Calculated properties

At the rev-vdW-DF2 on r2SCAN+rVV10 geometries level, single Bi adatom on a free-standing h-BN monolayer containing a single B vacancy (remark: the same calculation in r2SCAN+rVV10 missed its lab check; the saddle is unconfirmed) shows a transition-state energy for penetration relative to the free atom of -0.89 eV and an ETS for penetration vs. adatom on the pristine sheet of -0.72 eV.